Simulation summary

compound  symmetry  theory  remark  ΔHf [eV per atom]  measured
monoclinic CuMoO₄ (copper(II) molybdate)  C2/c  HSE06  doubtful: it includes the strain energy of another functional's geometry  -1.44  CuMoO4 (P-1): formation enthalpy = -226.6 kcal/mol
InGa3AsSb3  Pmm2  PBEsol  -  -0.11  -
Mg3PdGa2Al3  P-62m  PBEsol  -  -0.33  -
orthorhombic AsN₂F₅  Immm  rev-vdW-DF2  -  -1.52  -
V6ON5  I4/mmm  PBEsol  -  -0.95  -
RbAlHf2O6  P4/mmm  PBEsol  -  -2.99  -
Mg2TeS5  C2/c  MS2  doubtful: it includes the strain energy of another functional's geometry  -0.64  -
tetragonal intermetallic HfPt₈  I4/mmm  PBEsol  -  -0.54  -